DFT results

W2Mo [Fmmm, no. 69] was studied in optB86b-vdW, where its density of electronic states g(E) within roughly 0.2 eV on either side of the Fermi level equals 0.516 states/eV per atom and its mean magnitude of the group velocity on the Fermi surface equals 7.581 10⁵ m/s. Pd5Ge [R32] (on the lattice of Pd5Sn) was studied in HSE06, where its density of electronic states g(E) within roughly 0.2 eV on either side of the Fermi level equals 0.505 states/eV per atom.